Ni<sub>4</sub>AgCuSn<sub>2</sub> [R-3m] was studied in PBE, where its density of states within about 0.2 eV of the Fermi level equals 0.586 states/eV per atom. D022 niobium trialuminide ([001] axis strained uniaxially by +2.4%) was studied in SevenNet-0 (machine-learned potential) (remark: without LO-TO splitting), where its top optical phonon equals 321 cm-1.